Formula & Space group & Case & Functional & Result \\
\hline
Mn₂As₂O₇ & C2/c, No. 15 & - & r2SCAN+U & net magnetic moment μ 0.00 μB/atom \\
BeZnSi2As4 & I-42m & neutral Zn vacancy & r2SCAN meta-GGA & vacancy-induced change in total magnetic moment 0.00 μ_B \\